Simulation summary

Q: What does hybrid DFT (HSE06) give for Ta$_3$W$_{13}$ (Amm2, orthorhombic)?
A: The mean density of states in a window of roughly ±0.4 eV centred on E$_F$ is 0.302 states/eV per atom.

Q: What does DFT (r2SCAN) give for Sn at the Al position (SnAl) (site 6 of 7) in MoAl$_4$ (Cm, monoclinic) (1 in every 24 substituted)?
A: The mean density of states in a window of roughly ±0.4 eV centred on E$_F$ is 0.279 states/eV per atom.

Q: What does hybrid DFT (HSE06) give for a neutral vacancy (VIr) (site 2 of 2) in iridium (C2/m, monoclinic) (cell size N$_{atoms}$ = 27)?
A: The mean density of states in a window of roughly ±0.4 eV centred on E$_F$ is 0.824 states/eV per atom.

Q: What does r²SCAN+SOC give for a neutral vacancy on the Au sublattice (VAu) (site 4 of 4) in Au$_4$Ga$_3$Sn$_3$ (P3m1, trigonal) (cell size N$_{atoms}$ = 40)?
A: The mean density of states in a window of roughly ±0.4 eV centred on E$_F$ is 0.340 states/eV per atom.

Task: estimate the DFT-PBEsol result for ordered Ta$_{0.5}$Nb$_{0.5}$N (P$\bar{6}$2m, hexagonal).
Answer: mean density of states in a window of roughly ±0.4 eV centred on E$_F$ 0.113 states/eV per atom, G$_{VRH}$ 244.2 GPa, Hill Young's modulus E$_H$ 594.6 GPa, elastic stiffness constant C$_{11}$ 641.8 GPa, elastic stiffness constant C$_{12}$ 216.8 GPa and elastic stiffness constant C$_{13}$ 153.5 GPa

Q: What does WC give for Cr$_2$Ga (I4/mmm, tetragonal)?
A: The mean density of states in a window of roughly ±0.4 eV centred on E$_F$ is 0.785 states/eV per atom.

Task: estimate the DFT-PBEsol result for Pt7Sb (Fm-3m).
Answer: mean density of states in a window of roughly ±0.4 eV centred on E$_F$ 0.989 states/eV per atom

Task: estimate the AM05 result for a two-dimensional (2D) nanosheet of NiTa$_2$S$_6$ (remark: doubtful).
Answer: mean density of states in a window of roughly ±0.4 eV centred on E$_F$ 0.179 states/eV per atom